Relaxed structures from a DFT study of interstitial Be at the threading screw (c-type) dislocation in AlN (P63mc)

They can include metastable forms and reference structures, such as a clean host or a free molecule. Learned potentials proposed many of the starting structures, and made any amorphous part.

The defect in the dipole's cell (Al336BeN336, charge -1, net moment 1 μB), relaxed in r2SCAN:
673
Lattice="17.0646 -18.8737 2.4891 20.2065 18.8737 -2.4891 0 0 9.9566" pbc="T T T"
N 26.645 11.678 -1.426
N 15.849 14.355 -1.377
N 17.376 11.687 -1.348
N 20.457 11.705 -1.221
N 23.551 11.703 -1.247
N 18.913 14.419 -1.145
N 22.013 14.412 -1.081
Al 14.229 9.904 -1.016
Al 26.669 9.874 -0.877
Al 15.797 12.57 -0.853
N 20.459 17.119 -0.86
Al 15.79 7.236 -0.812
Al 17.344 9.902 -0.769
Al 25.092 7.207 -0.728
Al 20.443 9.905 -0.656
Al 23.552 9.9 -0.691
Al 25.121 12.579 -0.688
Al 18.883 7.206 -0.632
Al 21.985 7.21 -0.601
Al 18.895 12.604 -0.65
Al 22.006 12.596 -0.594
Al 17.335 15.303 -0.585
Al 17.326 4.515 -0.532
Al 23.522 4.521 -0.468
Al 20.422 4.514 -0.43
Al 20.454 15.292 -0.439
Al 18.872 1.818 -0.193
Al 21.953 1.819 -0.159
Al 25.014 1.83 -0.208
N 4.93 4.522 -0.127
Al 1.829 0.89 0.039
Al 32.88 0.887 0.039
Al 36.009 0.881 0.047
Al 17.308 -0.876 0.124
Al 20.427 -0.876 0.13
Al 4.915 0.888 0.063
N 32.821 4.472 0.12
N 7.987 4.631 0.091
Al 14.115 -0.921 0.214
Al 23.543 -0.87 0.199
Al 7.948 0.933 0.24
N 9.336 2.09 0.171
N 28.224 -1.907 0.386
Al 26.655 -0.904 0.433
N 9.598 7.226 0.411
Al 15.768 -3.58 0.508
Al 6.464 3.606 0.466
N 11.071 -4.511 0.597
Al 25.092 -3.566 0.615
N 11.156 4.522 0.594
N 11.153 9.909 0.564
N 29.79 -4.511 0.7
Al 11.058 1.501 0.676
N 29.686 4.41 0.65
Al 12.667 -3.536 0.827
Al 31.315 3.408 0.779
Al 7.982 6.364 0.81
N 12.704 7.219 0.772
Al 26.626 -6.286 0.938
Al 9.45 3.785 0.881
N 28.184 7.164 0.877
N 14.256 9.907 0.885
N 7.983 -4.492 1.045
Al 28.156 -3.639 1.036
N 12.862 1.973 1.046
N 26.635 9.868 1.023
N 15.814 12.602 1.043
N 31.4 -1.894 1.056
N 14.269 4.565 1.113
N 15.806 7.22 1.089
N 17.356 9.908 1.13
Al 11.132 -6.297 1.172
N 9.568 -1.743 1.212
N 26.569 4.503 1.175
Al 29.778 6.216 1.244
Al 11.115 6.32 1.177
N 25.06 7.2 1.168
N 20.442 9.907 1.244
N 23.534 9.905 1.209
N 18.906 12.619 1.25
N 25.097 12.595 1.214
Al 9.571 -9.007 1.307
Al 29.742 -6.287 1.291
N 4.908 -4.475 1.327
Be 29.812 -1.518 1.265
N 18.885 7.194 1.267
N 21.973 7.199 1.3
Al 12.67 9.015 1.33
N 22 12.611 1.306
N 17.361 15.332 1.311
N 17.325 4.483 1.367
N 23.498 4.495 1.433
Al 8.019 -6.309 1.542
Al 9.569 -3.625 1.502
N 6.44 -1.774 1.51
N 34.402 -1.726 1.514
N 20.412 4.487 1.471
Al 28.223 8.957 1.458
Al 14.228 11.703 1.469
N 20.462 15.314 1.46
Al 31.326 -3.648 1.566
N 3.361 -1.765 1.633
N 15.748 1.754 1.604
N 27.928 1.767 1.576
Al 12.693 3.691 1.569
Al 14.227 6.356 1.589
Al 15.782 9.019 1.626
N 18.849 1.777 1.708
N 21.93 1.783 1.743
N 24.957 1.791 1.691
Al 28.129 3.623 1.687
Al 26.638 6.308 1.661
Al 25.096 8.991 1.724
Al 26.655 11.644 1.656
Al 17.34 11.701 1.73
Al 15.784 14.394 1.692
Al 17.321 6.308 1.83
Al 18.885 9.002 1.803
Al 21.99 9.004 1.84
Al 23.553 11.692 1.832
Al 6.474 -3.61 1.899
N 1.826 0.933 1.938
N 35.989 0.944 1.938
Al 15.756 3.614 1.936
Al 20.426 6.306 1.937
Al 23.53 6.311 1.892
Al 20.443 11.701 1.855
Al 18.887 14.403 1.929
Al 3.362 -3.595 2.046
N 17.295 -0.926 2.019
N 20.418 -0.916 2.032
N 4.919 0.935 1.967
N 32.801 1.043 1.97
Al 25.059 3.623 2.036
Al 22.004 14.389 1.996
N 14.088 -0.975 2.135
N 23.532 -0.917 2.106
Al 32.791 -0.865 2.097
N 7.953 0.941 2.103
Al 18.86 3.61 2.108
Al 21.962 3.614 2.14
Al 7.894 -0.887 2.209
Al 10.683 -0.729 2.192
Al 29.327 0.663 2.193
Al 14.117 0.951 2.206
Al 20.45 17.08 2.217
N 18.89 -14.361 2.291
N 18.87 -3.604 2.29
N 21.987 -3.599 2.332
Al 1.805 -0.901 2.326
Al 4.902 -0.907 2.308
N 26.62 -0.933 2.308
Al 35.954 -0.894 2.29
N 15.767 -14.361 2.352
N 15.75 -3.617 2.404
Al 17.294 0.915 2.366
Al 20.396 0.918 2.421
Al 26.435 0.909 2.407
N 10.969 0.988 2.429
N 6.483 3.629 2.372
N 17.326 -11.678 2.484
N 20.438 -11.663 2.472
N 18.88 -8.978 2.519
N 17.32 -6.294 2.501
N 20.433 -6.282 2.465
N 25.1 -3.601 2.518
Al 23.466 0.925 2.453
N 23.531 -11.626 2.606
N 15.768 -9.001 2.619
N 21.987 -8.959 2.566
N 23.548 -6.28 2.58
Al 3.371 1.791 2.637
N 14.201 -11.685 2.652
N 14.207 -6.344 2.69
N 12.639 -3.687 2.732
Al 15.737 -1.767 2.747
Al 18.865 -1.775 2.701
Al 21.979 -1.771 2.745
Al 34.422 1.797 2.653
N 9.555 3.703 2.739
N 31.29 3.695 2.699
N 8.028 6.339 2.71
Al 17.335 -15.286 2.814
Al 20.436 -15.285 2.823
N 25.105 -8.968 2.758
N 26.656 -6.291 2.839
N 29.741 -1.071 2.815
Al 6.446 1.792 2.756
Al 14.229 -15.299 2.939
N 12.638 -9.006 2.867
N 28.195 -3.638 2.932
Al 25.084 -1.766 2.908
Al 4.919 4.497 2.948
Al 18.886 -12.587 3.005
N 11.065 -11.708 2.959
Al 17.328 -4.475 2.985
Al 20.431 -4.466 2.95
Al 9.496 1.855 3.034
Al 15.782 -12.594 3.09
Al 21.98 -12.573 3.069
Al 17.339 -9.893 3.13
Al 20.434 -9.874 3.108
Al 18.885 -7.175 3.082
Al 21.981 -7.16 3.126
N 11.085 -6.313 3.072
Al 23.534 -4.463 3.064
N 11.155 6.29 3.078
N 29.73 6.291 3.147
Al 23.521 -9.85 3.235
N 9.533 -9.005 3.205
Al 15.792 -7.208 3.192
N 29.777 -6.277 3.192
Al 14.243 -4.545 3.181
Al 31.318 1.946 3.227
Al 7.981 4.534 3.222
Al 32.895 4.527 3.156
N 12.704 8.987 3.231
Al 12.665 -12.617 3.319
Al 14.229 -9.902 3.301
Al 25.079 -7.17 3.315
Al 12.729 -1.965 3.324
Al 28.188 -1.809 3.319
N 7.961 -6.337 3.442
Al 26.614 -4.487 3.358
N 9.43 -3.731 3.372
N 28.189 8.98 3.36
N 14.264 11.684 3.368
Al 26.633 -9.857 3.493
Al 12.678 -7.217 3.468
N 31.334 -3.57 3.457
N 12.662 3.528 3.467
N 28.042 3.768 3.535
N 14.241 6.282 3.483
Al 9.565 7.211 3.482
N 15.804 8.986 3.524
Al 11.119 -9.926 3.6
Al 28.187 -7.167 3.617
N 26.586 6.348 3.559
N 25.071 9.006 3.623
Al 11.121 9.908 3.644
N 17.372 11.683 3.627
N 26.637 11.666 3.557
N 15.853 14.364 3.581
Al 11.104 -4.525 3.661
Al 11.071 4.51 3.692
Al 29.738 4.504 3.723
N 17.336 6.278 3.729
N 18.9 8.984 3.702
N 21.988 8.997 3.741
N 23.548 11.707 3.732
Al 9.568 -7.225 3.826
Al 29.732 -4.484 3.782
N 6.438 -3.577 3.809
N 10.97 -1.378 3.796
N 29.583 1.396 3.828
N 15.773 3.569 3.827
N 20.429 6.285 3.836
N 23.514 6.295 3.793
N 20.457 11.701 3.756
N 18.922 14.404 3.829
N 3.35 -3.568 3.947
N 25.041 3.601 3.939
Al 12.658 7.207 3.862
Al 28.213 7.189 3.946
N 22.018 14.411 3.897
N 32.844 -0.791 3.999
N 18.867 3.581 4.006
N 21.957 3.586 4.039
Al 14.224 9.899 3.964
Al 31.187 -1.757 4.099
N 7.918 -0.868 4.057
N 14.11 0.868 4.121
Al 26.662 9.871 4.105
Al 15.796 12.577 4.117
N 20.481 17.11 4.118
Al 7.972 -4.602 4.159
Al 9.295 -2.062 4.195
N 1.811 -0.871 4.226
N 4.896 -0.872 4.208
N 35.975 -0.862 4.187
Al 14.186 4.497 4.166
Al 15.767 7.204 4.166
Al 17.336 9.894 4.207
N 17.292 0.881 4.259
N 20.403 0.888 4.319
N 26.499 0.882 4.259
Al 12.441 1.772 4.281
Al 27.927 2.039 4.295
Al 26.583 4.61 4.289
Al 18.873 7.2 4.344
Al 25.075 7.23 4.252
Al 20.439 9.901 4.322
Al 23.545 9.907 4.289
Al 18.896 12.594 4.327
Al 25.12 12.583 4.29
Al 4.906 -4.502 4.405
N 23.487 0.891 4.351
Al 17.298 4.504 4.444
Al 21.978 7.209 4.378
Al 22.005 12.596 4.385
Al 17.35 15.28 4.393
N 3.413 1.822 4.536
N 34.531 1.867 4.536
Al 20.412 4.51 4.548
Al 23.514 4.52 4.51
Al 20.46 15.286 4.539
Al 6.442 -1.808 4.645
N 15.804 -1.821 4.643
N 18.893 -1.802 4.601
N 22.012 -1.796 4.647
Al 34.362 -1.773 4.574
Al 15.692 1.809 4.622
N 20.444 -15.251 4.723
N 17.335 -15.244 4.713
Al 3.356 -1.803 4.718
N 6.541 1.817 4.657
N 14.22 -15.222 4.831
N 25.166 -1.788 4.812
Al 18.842 1.816 4.779
Al 21.949 1.823 4.828
Al 25.035 1.836 4.802
N 18.892 -12.564 4.905
N 17.336 -4.5 4.884
N 20.448 -4.484 4.852
N 9.722 1.864 4.893
N 4.958 4.513 4.851
N 15.777 -12.558 4.988
N 21.998 -12.556 4.971
N 17.34 -9.884 5.03
N 20.446 -9.868 5.009
N 18.892 -7.182 4.983
N 22.004 -7.168 5.027
N 23.573 -4.477 4.967
Al 1.851 0.894 5.014
Al 36.041 0.903 5.003
Al 17.337 -17.078 5.11
N 23.551 -9.856 5.135
N 15.794 -7.223 5.09
N 14.27 -4.617 5.077
Al 17.344 -0.877 5.092
Al 20.443 -0.874 5.11
Al 4.956 0.886 5.052
Al 33.03 0.948 5.095
N 31.663 2.155 5.059
N 8.069 4.527 5.113
N 32.953 4.666 5.05
N 12.657 -12.532 5.206
N 14.217 -9.873 5.198
N 25.116 -7.175 5.215
N 12.914 -2.079 5.159
Al 14.302 -0.925 5.239
Al 23.563 -0.865 5.186
Al 8.147 0.926 5.167
N 26.689 -4.48 5.255
N 28.398 -1.745 5.264
Al 15.787 -14.384 5.436
Al 18.889 -14.384 5.369
N 26.666 -9.872 5.391
N 12.652 -7.212 5.37
Al 18.891 -3.57 5.369
Al 21.997 -3.562 5.412
Al 26.723 -0.838 5.388
N 9.612 7.213 5.38
Al 20.436 -11.675 5.55
N 11.092 -9.898 5.502
N 28.226 -7.185 5.516
Al 20.44 -6.263 5.544
Al 15.792 -3.594 5.469
Al 6.49 3.588 5.461
N 11.154 9.9 5.543
Al 17.343 -11.688 5.563
Al 18.891 -8.976 5.596
Al 21.984 -8.958 5.647
Al 17.344 -6.281 5.575
N 11.092 -4.511 5.561
Al 25.106 -3.548 5.607
Al 29.93 1.572 5.594
N 11.18 4.514 5.586
N 29.729 4.51 5.611
Al 14.237 -11.678 5.72
Al 23.521 -11.653 5.694
Al 15.8 -9.002 5.697
N 9.54 -7.21 5.727
Al 23.544 -6.255 5.661
N 29.797 -4.5 5.677
Al 11.185 -1.504 5.651
Al 25.086 -8.962 5.837
Al 14.269 -6.354 5.781
Al 9.586 3.536 5.803
Al 31.471 3.839 5.794
Al 8.024 6.307 5.78
N 12.701 7.205 5.758
Al 12.678 -9.007 5.944
Al 26.644 -6.261 5.916
Al 12.799 -3.778 5.862
N 28.18 7.2 5.851
N 14.257 9.894 5.862
Al 11.122 -11.699 6.041
Al 28.213 -3.535 5.981
N 9.379 -1.967 6.008
N 31.408 -1.838 6.013
N 14.258 4.495 6.049
N 26.642 9.897 6.005
N 15.836 12.562 6.016
Al 11.13 -6.313 6.136
N 7.971 -4.557 6.064
N 28.106 1.915 6.149
N 15.8 7.199 6.061
N 17.361 9.889 6.106
N 12.675 1.742 6.218
N 26.581 4.552 6.182
Al 11.113 6.299 6.166
Al 29.771 6.28 6.235
N 18.888 7.189 6.245
N 25.064 7.217 6.151
N 20.446 9.903 6.223
N 23.537 9.912 6.189
N 18.916 12.606 6.229
N 25.107 12.609 6.19
Al 9.574 -9.007 6.281
Al 29.741 -6.276 6.275
N 4.909 -4.469 6.305
N 17.328 4.486 6.346
N 21.977 7.198 6.278
Al 12.671 9.004 6.309
N 22.007 12.612 6.285
N 17.386 15.302 6.298
N 20.423 4.485 6.449
N 23.514 4.49 6.409
Al 28.225 8.984 6.44
Al 14.235 11.689 6.443
N 20.475 15.309 6.439
Al 8.014 -6.348 6.543
Al 9.547 -3.687 6.529
Al 31.331 -3.625 6.506
N 34.445 -1.771 6.475
N 6.489 -1.746 6.542
N 15.804 1.782 6.526
Al 12.674 3.626 6.502
Al 14.222 6.312 6.542
N 3.382 -1.763 6.619
Al 29.913 -0.98 6.576
Al 28.148 3.644 6.64
Al 15.781 9.003 6.599
Al 26.677 11.682 6.635
N 18.878 1.78 6.679
N 21.979 1.783 6.724
N 25.102 1.777 6.693
Al 26.643 6.34 6.659
Al 25.102 9.009 6.705
Al 17.354 11.678 6.708
Al 15.827 14.331 6.678
Al 17.323 6.307 6.808
Al 18.89 8.995 6.781
Al 21.995 9.003 6.819
Al 20.453 11.697 6.834
Al 23.563 11.699 6.81
Al 6.481 -3.605 6.879
N 1.872 0.932 6.914
N 4.972 0.936 6.946
N 33.172 0.914 6.938
N 36.092 0.939 6.902
Al 15.764 3.618 6.913
Al 20.431 6.305 6.914
Al 23.538 6.31 6.868
Al 18.908 14.389 6.91
N 17.382 -17.041 7.003
Al 3.368 -3.593 7.029
N 17.341 -0.924 6.998
N 20.448 -0.914 7.011
Al 25.085 3.625 7.016
Al 22.019 14.39 6.974
N 14.296 -0.94 7.106
N 23.574 -0.915 7.082
Al 32.889 -0.903 7.097
N 30.382 0.742 7.072
N 8.171 0.981 7.086
Al 18.871 3.612 7.083
Al 21.977 3.614 7.122
Al 8.119 -0.944 7.154
Al 11.576 0.707 7.193
Al 14.357 0.887 7.218
Al 20.467 17.078 7.193
N 18.909 -14.359 7.27
N 15.801 -14.344 7.335
N 18.887 -3.602 7.27
N 22.001 -3.595 7.311
Al 1.825 -0.902 7.304
Al 4.942 -0.905 7.292
N 26.752 -0.916 7.287
Al 35.982 -0.899 7.254
Al 17.34 0.918 7.34
N 20.442 -6.282 7.444
N 15.774 -3.618 7.376
N 11.268 -1.009 7.42
Al 20.431 0.921 7.396
Al 23.548 0.928 7.422
Al 26.745 0.988 7.383
N 6.507 3.627 7.357
N 17.343 -11.668 7.463
N 20.453 -11.667 7.451
N 18.89 -8.977 7.497
N 21.999 -8.967 7.546
N 17.332 -6.293 7.477
N 25.12 -3.584 7.5
N 23.557 -11.657 7.59
N 14.239 -11.625 7.622
N 15.784 -8.982 7.598
N 23.557 -6.276 7.56
Al 3.408 1.791 7.612
Al 31.698 1.868 7.648
N 31.361 3.715 7.641
N 25.11 -8.975 7.735
N 14.225 -6.327 7.682
N 12.695 -3.701 7.722
Al 18.895 -1.772 7.684
Al 22.009 -1.764 7.724
Al 6.523 1.775 7.691
Al 34.588 1.792 7.671
N 9.614 3.689 7.708
N 8.042 6.35 7.671
Al 17.355 -15.281 7.794
Al 20.455 -15.285 7.8
N 12.646 -8.985 7.846
N 26.661 -6.301 7.811
Al 15.81 -1.783 7.768
Al 14.254 -15.262 7.902
Al 20.444 -4.465 7.929
N 28.22 -3.653 7.876
Al 25.15 -1.73 7.867
Al 4.933 4.492 7.93
Al 18.897 -12.585 7.984
N 11.084 -11.669 7.951
N 11.089 -6.284 8.038
Al 17.343 -4.478 7.96
Al 23.549 -4.454 8.043
Al 12.755 -1.857 8.031
Al 15.797 -12.575 8.061
Al 21.993 -12.582 8.051
Al 17.347 -9.886 8.11
Al 20.442 -9.876 8.087
Al 18.893 -7.175 8.061
Al 21.99 -7.163 8.104
N 29.724 6.241 8.138
N 11.159 6.314 8.068
Al 23.534 -9.868 8.212
N 9.535 -8.977 8.184
Al 15.806 -7.195 8.179
N 29.779 -6.294 8.173
Al 14.272 -4.526 8.209
Al 8.011 4.55 8.152
Al 32.921 4.516 8.187
N 12.707 9 8.208
Al 12.725 -12.509 8.316
Al 14.248 -9.865 8.282
Al 25.083 -7.175 8.29
Al 26.63 -4.497 8.313
Al 9.527 1.968 8.295
N 28.192 8.966 8.341
N 14.268 11.684 8.344
Al 12.683 -7.198 8.442
N 8 -6.276 8.439
N 31.41 -3.689 8.401
N 9.581 -3.529 8.427
N 29.889 -1.289 8.395
N 12.815 3.731 8.371
N 14.281 6.338 8.443
Al 26.636 -9.871 8.469
Al 28.212 -1.908 8.479
N 28.091 3.542 8.539
Al 9.566 7.216 8.466
N 15.815 9.005 8.499
Al 11.122 -9.893 8.583
Al 28.188 -7.176 8.596
N 26.61 6.298 8.552
N 25.082 8.995 8.602
Al 11.12 9.906 8.622
Al 11.174 -4.506 8.66
Al 29.763 4.42 8.709
Al 11.143 4.529 8.653
N 17.348 6.288 8.71
N 18.905 8.988 8.682
N 21.991 8.997 8.719
Al 9.584 -7.199 8.818
Al 29.762 -4.498 8.751
N 6.467 -3.561 8.77
N 11.282 1.366 8.785
N 15.802 3.582 8.823
N 20.436 6.287 8.814
N 23.52 6.293 8.766
Al 12.675 7.223 8.828
N 3.368 -3.567 8.927
Al 29.969 0.545 8.903
N 25.033 3.59 8.909
Al 28.222 7.167 8.937
N 32.903 -0.89 8.98
N 18.883 3.582 8.982
N 21.963 3.587 9.02
Al 8.051 -4.492 9.119
N 8.13 -0.862 9.069
N 14.332 0.868 9.065
Al 31.392 -1.972 9.184
Al 9.793 -1.767 9.226
N 1.83 -0.873 9.204
N 4.949 -0.871 9.185
N 35.994 -0.87 9.157
N 17.346 0.881 9.239
Al 12.953 2.062 9.192
Al 26.631 4.515 9.243
Al 14.268 4.606 9.166
N 20.414 0.885 9.293
N 23.476 0.88 9.31
N 26.493 0.862 9.292
Al 4.935 -4.489 9.381
N 3.381 1.822 9.511
N 31.372 1.761 9.514
Al 6.545 -1.8 9.562
N 18.867 -1.802 9.584
N 21.993 -1.8 9.624
Al 34.411 -1.797 9.565
N 6.457 1.834 9.586
Al 28.042 1.78 9.638
N 34.468 1.818 9.566
N 17.355 -15.245 9.696
N 20.461 -15.25 9.7
Al 3.388 -1.8 9.688
N 15.727 -1.807 9.67
Al 15.798 1.815 9.665
N 14.244 -15.237 9.811
N 20.436 -4.484 9.83
N 25.124 -1.809 9.77
N 18.895 -12.56 9.884
N 17.311 -4.492 9.863
N 23.557 -4.485 9.943
N 12.548 -1.861 9.889
N 15.781 -12.552 9.963
N 22.003 -12.56 9.951
N 17.333 -9.874 10.01
N 20.443 -9.867 9.987
N 18.882 -7.178 9.962
N 21.996 -7.17 10.004
Al 17.394 -17.08 10.092
N 23.548 -9.858 10.11
N 15.769 -7.193 10.076
N 14.191 -4.519 10.1
N 12.675 -12.54 10.216
N 14.214 -9.869 10.182
N 25.104 -7.189 10.191
N 26.657 -4.53 10.215
Al 18.902 -14.381 10.348
N 12.637 -7.204 10.341
Al 18.876 -3.57 10.347
Al 15.801 -14.376 10.407
N 26.664 -9.871 10.37
Al 21.987 -3.565 10.388
Al 17.343 -11.682 10.541
Al 20.439 -11.674 10.528
N 11.086 -9.904 10.482
N 28.22 -7.19 10.497
Al 20.433 -6.263 10.521
Al 18.887 -8.972 10.575
Al 21.982 -8.959 10.623
Al 17.332 -6.273 10.558
Al 23.536 -6.261 10.636
Al 14.247 -11.673 10.713
Al 23.526 -11.654 10.663
Al 15.79 -8.985 10.679
N 9.542 -7.205 10.716
Al 25.08 -8.968 10.814
Al 14.227 -6.301 10.754
Al 12.672 -9.001 10.924
Al 11.115 -11.714 11.02
N 17.351 -17.052 11.992
